Simulation summary

When tetragonal AuBSe₂ (space group I4̄2d) is calculated with mBJ, the me* is 0.14 m_0.
We ran LMBJ on monoclinic TaAlSeCl₄ (space group C2) and found that its me* is 2.88 m_0.
We ran r2SCAN meta-GGA on trigonal RbCdAlBr₆ (space group P312) and found that its me* is 0.41 m_0.
We ran DFT-LDA on tetragonal Ga₇As₆P (space group I4̄m2) and found that its me* is 0.03 m_0.